* PbMg8Zn3Te12 [P1]: r²SCAN+rVV10 E_form -0.81 eV atom⁻¹
* CaB2N2H10 [C2, monoclinic]: HSE06 calculated E_g (direct) 5.81 eV